First-principles data

| Compound | Case | Method | Remark | Result |
|---|---|---|---|---|
| InGaZnO₄ in the amorphous phase | Ga atom (bonded to 4 O; 3.59 Å from the defect) at an O vacancy (charge 0; the missing O was bonded to 3 In and 1 Zn; nearest metals Zn at 1.6 Å, In at 1.6 Å, In at 2.3 Å, In at 2.5 Å and Ga at 3.6 Å) | HSE06 on r²SCAN geometries | such values missed their lab check; a learned potential made the glass | quadrupole coupling C_Q of ⁷¹Ga -12.6 MHz |
| Ga₂O₃ in the amorphous phase | Ga atom (neighbours O at 1.85, 1.91, 1.93 and 2.06 Å; H at 1.63 Å; nearest metal Ga at 2.92 Å; 1.63 Å from the defect) at an O vacancy holding two H (charge +2; as one H on metal and a hydroxyl; the missing O was bonded to 3 Ga; nearest metals Ga at 1.8 Å, Ga at 1.9 Å, Ga at 2.2 Å, Ga at 2.8 Å and Ga at 2.9 Å) | HSE06 on r²SCAN geometries | such values missed their lab check; a learned potential made the glass | quadrupole coupling C_Q of ⁷¹Ga -11.7 MHz; field-gradient asymmetry η 0.46 |
| a-Ga-Zn-O (cation ratio Ga:Zn = 1:1) | Ga atom (bonded to 4 O; 3.24 Å from the defect) at an O vacancy holding one H (charge +1; as H on metal; the missing O was bonded to 1 Ga and 3 Zn; nearest metals Zn at 1.7 Å, Zn at 1.8 Å, Zn at 2.6 Å, Ga at 3.2 Å and Ga at 3.2 Å) | HSE06 on r²SCAN geometries | such values missed their lab check; a learned potential made the glass; includes a lasting rearrangement of the glass | quadrupole coupling C_Q of ⁷¹Ga 19.6 MHz |
| a-In-Ga-O (cation ratio In:Ga = 2:1) | Ga atom (bonded to 5 O; to 4 O without the defect; 3.87 Å from the defect) at interstitial H (charge -1; as H on metal; nearest metals In at 1.8 Å, In at 2.2 Å, Ga at 2.3 Å, In at 2.6 Å and Ga at 3.5 Å) | HSE06 on r²SCAN geometries | such values missed their lab check; a learned potential made the glass; usually not the lowest form at this charge | quadrupole coupling C_Q of ⁷¹Ga 28.1 MHz |
| amorphous indium gallium zinc oxide with an atomic ratio of In:Ga:Zn = 1:3:2 | Ga atom (bonded to 4 O; 2.38 Å from the defect) at interstitial H (charge -1; as a hydroxyl; nearest metals Ga at 2.4 Å, Ga at 2.4 Å, In at 2.6 Å, In at 2.6 Å and Ga at 3.0 Å) | LAK on r²SCAN geometries | such values missed their lab check; a learned potential made the glass; it may ionize in a larger cell; metals trap two of the electrons, and in HSE06 such forms are almost never as stable as charge +1 | quadrupole coupling C_Q of ⁷¹Ga -15.6 MHz |
| amorphous indium gallium zinc oxide with an atomic ratio of In:Ga:Zn = 3:1:2 | Ga atom (neighbours O at 1.84, 1.85 and 1.87 Å; H at 1.59 Å; nearest metal Ga at 3.08 Å; 1.59 Å from the defect) at an O vacancy holding two H (charge 0; as two H on metals; the missing O was bonded to 2 In and 1 Ga; nearest metals Ga at 1.8 Å, In at 2.1 Å, In at 2.4 Å, Ga at 3.4 Å and Zn at 3.5 Å) | LAK on r²SCAN geometries | such values missed their lab check; a learned potential made the glass; the sign means little, as η is near 1 | quadrupole coupling C_Q of ⁷¹Ga -11.7 MHz; field-gradient asymmetry η 0.90 |